Task: estimate the r2SCAN+rVV10 result for a 180° domain wall on the (100) plane of Pca2_1 ZrO2 (with the tetragonal pattern kept and the polar layers in register, at -1% biaxial strain across the polar axis).
Answer: mean bond length of Zr (inside a domain) 2.151 Å, mean bond length of Zr (at the wall) 2.147 Å and mean bond length of Zr (at the moving wall's transition state) 2.156 Å